According to r2SCAN+rVV10, Zn/Ta co-doped rocksalt GaN with 33.3% Zn and 16.7% Ta on the cation sites (stress-free, Ga24Zn16Ta8N48 SQS supercell, one configuration) has a cell volume normalised by the number of cation sites of 19.91 Å^3.
At the r2SCAN+rVV10 level, zinc blende AlN with Mg on 16.7% of the cation sites and V on 8.33% of the cation sites (stress-free, one quasi-random Al36Mg8V4N48 cell) shows a cell volume normalised by the number of cation sites of 21.69 Å^3.
At the r2SCAN+rVV10 level, aluminum-doped tetragonal ZrO2 (space group P42/nmc) with Al on 12.5% of its cation sites and compensating vacancies on 3.12% of its O sites (stress-free, Zr28Al4O62 SQS supercell, one configuration) (remark: the tetragonal cell is distorted, and is tetragonal only on average) shows a cell volume normalised by the number of cation sites of 33.03 Å^3.
At the r2SCAN+rVV10 level, polar o-Hf0.5Zr0.5O2 with 6.25% of the cations replaced by Si ((111) film, 0% biaxial strain, Hf15Zr15Si2O64 SQS cell, homogeneous polarization switching via Pbcm with O crossing the cation planes) shows a volume per cation at the transition state of 32.97 Å^3 and a calculated VBM–CBM gap (at the transition state) of 4.51 eV.